Computed values

tetragonal silver cadmium iodide (P-42m) was studied in DFT-HSE06, where its lowest optical phonon at the zone centre (negative if imaginary) equals 28.02 cm⁻¹.
tetragonal NiAl4Ge (P4/mmm) was studied in PET-OMat-S (machine-learned potential), where its lowest optical phonon at the zone centre (negative if imaginary) equals 113.8 cm⁻¹.
tetragonal CaIrSn (P4/nmm) ((001)-plane biaxial strain: +3%) was studied in DFT (LDA), where its density of states within about 0.2 eV of the Fermi level equals 0.575 states/eV per atom.
rhombohedral zirconium ditelluride (R-3m) (uniaxially strained by -2.4% along [11-20]) was studied in r2SCAN+D3(BJ), where its density of states within about 0.2 eV of the Fermi level equals 0.238 states/eV per atom, its mean Fermi velocity equals 4.682 10⁵ m/s, its energy relative to the unstrained cell equals 3.966 meV/atom and its uniaxial stress, positive in tension equals -1.558 GPa.
Within DFT-PBEsol, Cs2HgSiSe4 (I-4) is found to have an elastic constant C33 of 23.61 GPa, an elastic constant C44 of 8.07 GPa, a Poisson's ratio (Hill average) of 0.349, a longitudinal speed of sound in a polycrystal of 2.559 km/s, a transverse speed of sound in a polycrystal of 1.232 km/s and an elastic Debye temperature of 129.0 K.
orthorhombic ZrIrCu (Cmcm) was studied in DFT-r2SCAN, where its lowest optical phonon at the zone centre (negative if imaginary) equals 95.14 cm⁻¹.
NaCl-type sodium bromide (sheared by +3.38% between the [110] and [001] axes) was studied in DFT-r2SCAN, where its energy relative to the unstrained cell equals 1.019 meV/atom and its shear stress equals 0.368 GPa.
Within DFT-HSE06, tetragonal HgZn4S5 (I-4m2) (remark: without LO-TO splitting) is found to have a top optical phonon of 330 cm⁻¹.
InAl3P2Sb2 (R3m) (+1.5% biaxial strain in the (0001) plane) was studied in r2SCAN0, where its theoretical band gap equals 2.01 eV.
Ti3MoC2N2 (Cmmm) was studied in AM05, where its density of states within about 0.2 eV of the Fermi level equals 0.342 states/eV per atom.
Within DFT-PBEsol, SrAgO2 (P4/mmm) (-0.8% uniaxial strain along [001]) (remark: without LO-TO splitting) is found to have a top optical phonon of 562 cm⁻¹.
trigonal Cd5HgTe6 (P31m) was studied in DFT-r2SCAN, where its hole mass (harmonic mean over directions) equals 0.203 m_e.
Cd2HgMgSe4 (Pmm2) was studied in DFT-r2SCAN, where its energy of formation equals -0.81 eV per atom.
Within MEAM (force field), copper (uniaxially strained by +2% along [001]) is found to have an energy relative to the unstrained cell of 1.088 meV/atom and a uniaxial stress, positive in tension of 1.517 GPa.
tetragonal Hf3SnO8 (I-42m) ((001)-plane biaxial strain: +2.4%) was studied in DFT-r2SCAN (remark: doubtful: the result may have an error that comes from the set-up or the analysis), where its longest distance from Hf to its first shell of neighbours equals 2.266 Å.
cubic LiSrIrH6 (F-43m) was studied in SevenNet-l3i5 (machine-learned potential) (remark: without LO-TO splitting), where its top optical phonon equals 2198 cm⁻¹.
Within DFT-PBEsol, tetragonal MgBe2HgTe4 (P-42m) (remark: doubtful) is found to have a mean electron mass of 0.12 electron masses.
orthorhombic TiSi3C4 (Amm2) ((001)-plane biaxial strain: +2%) was studied in mBEEF, where its energy relative to the unstrained cell equals 9.381 meV/atom and its mean in-plane stress, positive in tension equals 6.878 GPa.
Zn2SnGeP4 (I-4) was studied in MACE-MPA-0 (machine-learned potential), where its volume equals 22.1 Å³ per atom.
monoclinic Ta2Ru2RhCo3 (C2/m) was studied in DFT-r2SCAN, where its volume equals 13.2 Å³ per atom.
Within GFN1-xTB (tight binding), rhombohedral SiGe3 (R3m) is found to have a volume of 23.7 Å³ per atom.
Within DFT-HSE06, BaRh2Sn (R-3m) (-0.75% uniaxial strain along [0001]) is found to have a volume of 24.6 Å³ per atom.
Within DFT-r2SCAN, monoclinic Ba2SrCaC4O12 (Pm) (remark: without LO-TO splitting) is found to have a top optical phonon of 1528 cm⁻¹.
Within MACE-MPA-0 (machine-learned potential), orthorhombic Sr2TaNO3 (Cmcm) ((010)-plane biaxial strain: -2.4%) is found to have an energy relative to the unstrained cell of 12.65 meV/atom and a mean in-plane stress, positive in tension of -5.794 GPa.
orthorhombic Ga6AlAsSb6 (Imm2) (uniaxially strained by +0.5% along [100]) was studied in DFT-HSE06 (remark: without LO-TO splitting), where its top optical phonon equals 329 cm⁻¹.
triclinic GaPSSe3 (P1) was studied in AM05, where its volume equals 25.8 Å³ per atom.
Within TM, Cu2Sb-type manganese aluminum germanide (P4/nmm) is found to have a density of states within about 0.2 eV of the Fermi level of 0.339 states/eV per atom, a spin polarisation near the Fermi level of 22.11 % and a largest spin moment on one atom of 2.157 μB. In the lab, it shows an ordered moment of 1.7 μB (Cu2Sb type, for Mn, M(I) site).
Within optPBE-vdW, orthorhombic TaNb3AsBi3 (Pmm2) (uniaxially strained by +1.2% along [010]) is found to have a density of states within about 0.2 eV of the Fermi level of 0.315 states/eV per atom, an energy relative to the unstrained cell of 0.869 meV/atom and a uniaxial stress, positive in tension of 1.004 GPa.
Within HISS, La2AlSi2 (Immm) is found to have a bulk modulus of 78 GPa.
Within PET-OMat-S (machine-learned potential), NbPt2 (Immm) (on the lattice of NbCo2) is found to have a lowest optical phonon at the zone centre (negative if imaginary) of 166.8 cm⁻¹.
trigonal LaAlCN2O2 (P3m1) was studied in r2SCAN+rVV10, where its energy of formation equals -1.70 eV per atom.
Within DFT (LDA), triclinic In4AlBi4Sb (P1) (remark: doubtful: it includes the strain energy of another functional's geometry) is found to have an energy of formation of 0.02 eV per atom.